monoclinic Pt2Ir2GeSi3 (space group #6), +2% (001) biaxial strain, out-of-plane dimension fixed by r2SCAN → mean NN distance 2.420 Å, minimum first-shell coordination distance d_min of Ir 2.398 Å, longest Ir–neighbour distance in the first coordination sphere 3.114 Å
MgS (space group P63mc), -2.25% biaxial strain in the (11-20) plane, other dimensions held by PBEsol → mean NN distance 2.408 Å, minimum first-shell coordination distance d_min of S 2.406 Å, longest S–neighbour distance in the first coordination sphere 2.417 Å
orthorhombic PbSn2Si (space group #25), lattice fixed to that of Sn2GeSi by PBEsol → mean NN distance 2.569 Å, mean Pb-site bond distance (CN = 4) 2.640 Å
Al2BN3, nanosheet, biaxial strain ε_∥ = +2% by PBEsol → mean NN distance 1.608 Å, thickness between the outermost atoms 0.000 Å, minimum first-shell coordination distance d_min of B 1.493 Å, longest B–neighbour distance in the first coordination sphere 1.493 Å
tetragonal Ti2BaSrO6 (space group #123), +2% (001) biaxial strain, out-of-plane dimension fixed by PBEsol → mean NN distance 2.141 Å, minimum first-shell coordination distance d_min of Ba 2.836 Å, longest Ba–neighbour distance in the first coordination sphere 2.849 Å
orthorhombic NiPtFeMn (space group #47), under +4.5% shear between [100] and [010] by PBEsol → mean NN distance 2.527 Å, minimum first-shell coordination distance d_min of Ni 2.527 Å, longest Ni–neighbour distance in the first coordination sphere 2.643 Å
monoclinic LuYLa4O9 (space group #8), +1% (100) biaxial strain, out-of-plane dimension fixed by PBEsol → mean NN distance 2.301 Å, minimum first-shell coordination distance d_min of Y 2.213 Å, longest Y–neighbour distance in the first coordination sphere 2.257 Å
orthorhombic RuZrHf2N4 (space group #47), lattice fixed to that of Hf2TiRuN4 by PBE → mean NN distance 2.187 Å, mean Zr-site bond distance (CN = 6) 2.234 Å